First-principles data

- Si–H oxidation in SiH(GeH3)(OH)–H (SiGe cluster model) by H2O2(aq), 3 additional explicit water molecules, 1 M etchant, stepwise oxidation: LC-ωPBE-D3(BJ)/SMD//B3LYP-D4 (remark: this method missed its lab check) effective activation Gibbs energy at 25 °C (maximum rise above the lowest preceding minimum, reactants included) 144.9 kJ/mol, common logarithm of the transition-state theory (TST) rate per bond per second in 1 molar etchant at 25 °C -12.6
- water attack on cluster-modeled GaN (GaF2(H2O)-NHGa(OH)2(H2O)) with Ga-N bond rupture in aqueous solution, pure-water hydrolysis, 3 explicit water molecules added: r2SCAN-D4/SMD//B3LYP-D4 (remark: this method missed its lab check; the metal has fewer neighbors than in many solids, so may react far more easily than its film; the metal may hold too few waters; ωB97M-V's barriers on metals are below measured ones; forms with a further bridge, which can be much lower, were left out) effective activation Gibbs energy at 25 °C (maximum rise above the lowest preceding minimum, reactants included) 58.9 kJ/mol, log10 of the pseudo-first-order Eyring rate constant per bond in s⁻¹ at 25 °C in pure water 2.5
- cleavage of the Si–Si bond in the Si cluster model SiH(OH)2-SiH3 by aqueous NH2O⁻, plus 3 explicit H2O, etchant conc. 1 M, proceeding associatively: DLPNO-CCSD(T)/CBS//B3LYP-D4 plus ωB97M-V/SMD solvation (remark: this method missed its lab check) effective activation Gibbs energy at 25 °C (maximum rise above the lowest preceding minimum, reactants included) 37.8 kJ/mol, common logarithm of the transition-state theory (TST) rate per bond per second in 1 molar etchant at 25 °C 6.2
- the aqueous cleavage of the Si-O bond of Si(OSiH3)(CH3)2-OSiH3 (a cluster model of a low-k organosilicate) by OH⁻ with N(CH3)4⁺, 3 further explicit waters, etchant at 1 mol/L, its parts already together, associative path: LC-ωPBE-D3(BJ)/SMD//B3LYP-D4 (remark: this method missed its lab check) effective activation Gibbs energy at 25 °C (maximum rise above the lowest preceding minimum, reactants included) 63.6 kJ/mol, log10 of the per-bond transition state theory rate in s⁻¹ at 25 °C with 1 M preformed etchant complex 1.6
- the aqueous cleavage of the Ti-O bond of Ti(OH)3-OTi(OH)3 (a cluster model of TiO2) by F⁻, 6 further explicit waters, etchant at 1 mol/L, a path on which the metal first binds the new group: PBE0-D3(BJ)/SMD//B3LYP-D4 (remark: this method missed its lab check; the metal has fewer neighbors than in many solids, so may react far more easily than its film; the metal may hold too few waters; ωB97M-V's barriers on metals are below measured ones; forms with a further bridge, which can be much lower, were left out) effective activation Gibbs energy at 25 °C (maximum rise above the lowest preceding minimum, reactants included) 51.7 kJ/mol, common logarithm of the transition-state theory (TST) rate per bond per second in 1 molar etchant at 25 °C 3.7
- neutral Si–N hydrolysis of SiF3-NHSiH3 (Si3N4 cluster model) in water, no added explicit waters, c(etchant) = 1 mol dm⁻³, via an associative pathway: ωB97M-V/SMD//B3LYP-D4 (remark: this method missed its lab check; ωB97M-V's Si-N barriers are far below those from measured etch rates) effective activation Gibbs energy at 25 °C (maximum rise above the lowest preceding minimum, reactants included) 105.2 kJ/mol, log10 of the pseudo-first-order Eyring rate constant per bond in s⁻¹ at 25 °C in pure water -5.6
- cleavage, in aqueous solution, of the Si-O bond of the cluster Si(CH3)2(OH)-OSiH3 modelling a low-k organosilicate, by HO2⁻ with an unbroken O-O bond, plus 3 explicit H2O, etchant conc. 1 M, proceeding associatively: ωB97M-V/SMD//B3LYP-D4 (remark: this method missed its lab check) effective activation Gibbs energy at 25 °C (maximum rise above the lowest preceding minimum, reactants included) 56.5 kJ/mol, common logarithm of the transition-state theory (TST) rate per bond per second in 1 molar etchant at 25 °C 2.9, log10 k_Eyring (second order, per bond, k in L mol⁻¹ s⁻¹, dilute limit, 25 °C) 3.4
- the aqueous cleavage of the Al-N bond of Al(NH2)2(NH3)-NHAl(NH2)2(NH3) (a cluster model of AlN) by HF with H3O⁺, 3 further explicit waters, etchant at 1 mol/L, its parts already together, a path on which the metal first binds the new group: ωB97M-V/SMD//B3LYP-D4 (remark: this method missed its lab check; the metal has fewer neighbors than in many solids, so may react far more easily than its film; the metal may hold too few waters; ωB97M-V's barriers on metals are below measured ones; forms with a further bridge, which can be much lower, were left out) effective activation Gibbs energy at 25 °C (maximum rise above the lowest preceding minimum, reactants included) 73.0 kJ/mol, log10 of the per-bond transition state theory rate in s⁻¹ at 25 °C with 1 M preformed etchant complex 0.0
- aqueous oxidation of the Si-Si bond of SiH(OH)-SiH2 in the ring SiH(OH)(SiH2)3 (a cluster model of amorphous silicon) by H2O2, 1 M etchant plus 3 more explicit water molecules, one-step oxidation channel, not the lowest channel identified: LC-ωPBE-D3(BJ)/SMD//B3LYP-D4 (remark: this method missed its lab check) effective activation Gibbs energy at 25 °C (maximum rise above the lowest preceding minimum, reactants included) 95.8 kJ/mol
- scission of the Si-N bond of SiH(OH)2-NHSiH3 (a Si3N4 model cluster) by H2PO4⁻ in aqueous solution, 3 additional explicit H₂O, etchant at 1 mol L⁻¹, alternative pathway (associative) rather than the lowest found: PBE0-D3(BJ)/SMD//B3LYP-D4 (remark: this method missed its lab check; rough, as a constrained structure stands in for a saddle; ωB97M-V's Si-N barriers are far below those from measured etch rates) effective activation Gibbs energy at 25 °C (maximum rise above the lowest preceding minimum, reactants included) 63.1 kJ/mol
- the aqueous oxidation of the Si-Ge bond of SiH2(GeH3)-GeH3 (a cluster model of SiGe) by HO2⁻, 4 further explicit waters, etchant at 1 mol/L, multistep oxidation: r2SCAN-D4/SMD//B3LYP-D4 (remark: this method missed its lab check; ωB97M-V's barriers for Ge and SiGe are far above those from measured etch rates) effective activation Gibbs energy at 25 °C (maximum rise above the lowest preceding minimum, reactants included) 37.4 kJ/mol, common logarithm of the transition-state theory (TST) rate per bond per second in 1 molar etchant at 25 °C 6.2
- aqueous cleavage of the Si-Si bond of SiF-Si at a corner of a ten-atom cage cut from silicon and capped with H, as on a (111) face (a cluster model of silicon) by F⁻ with NH4⁺, 3 additional explicit water molecules, 1 M preassociated etchant, associative pathway: ωB97M-V/SMD//B3LYP-D4 (remark: this method missed its lab check; B3LYP-D4 and ωB97M-V disagree, so the saddle may be misplaced) effective activation Gibbs energy at 25 °C (maximum rise above the lowest preceding minimum, reactants included) 74.0 kJ/mol, log10 of the per-bond transition state theory rate in s⁻¹ at 25 °C with 1 M preformed etchant complex -0.2
- Si–O bond cleavage of Si(C2H5)(CH3)2–OSiH3 by the F⁻ anion in aqueous solution (cluster model of a silylated oxide or low-k dielectric film), explicit solvation by 3 further H2O, 1 mol dm⁻³ etchant, direct mechanism involving no adduct, as an alternative to the lowest route found: PBE0-D3(BJ)/SMD//B3LYP-D4 (remark: this method missed its lab check) effective activation Gibbs energy at 25 °C (maximum rise above the lowest preceding minimum, reactants included) 99.9 kJ/mol
- Zn-O bond cleavage in Zn(OH)(H2O)2-OIn(OH)2(H2O) (a cluster model for In, Ga, Zn or Sn oxides such as IGZO or ITO) by HF2⁻ in aqueous solution, with 3 extra explicit water molecules and 1 M etchant, route where the new group first attaches to the metal: ωB97M-V/C-PCM//B3LYP-D4 (remark: this method missed its lab check; the metal has fewer neighbors than in many solids, so may react far more easily than its film; the metal may hold too few waters; ωB97M-V's barriers on metals are below measured ones; forms with a further bridge, which can be much lower, were left out) activation free energy at 25 °C (largest rise from the reactants or any earlier minimum, on or off the pathway) 29.4 kJ/mol, common logarithm of the transition-state theory (TST) rate per bond per second in 1 molar etchant at 25 °C 7.6
- the aqueous cleavage of the Si-Ge bond of Si(OSiH3)2(GeH3)-GeH3 (a cluster model of SiGe under its native oxide) by F⁻, 3 further explicit waters, etchant at 1 mol/L, associative path: ωB97M-V/C-PCM//B3LYP-D4 (remark: this method missed its lab check; ωB97M-V's barriers for Ge and SiGe are far above those from measured etch rates) effective activation Gibbs energy at 25 °C (maximum rise above the lowest preceding minimum, reactants included) 31.1 kJ/mol, common logarithm of the transition-state theory (TST) rate per bond per second in 1 molar etchant at 25 °C 7.3